crystal; system; theory; distance from N to Mg (the 6 nearest Mg) [Å]; stretching force constant between N and Mg (the 6 nearest Mg) [eV/Å²]
B1 magnesia; N on the O site, charge state -1; DFT-HSE06; 2.05; 4.5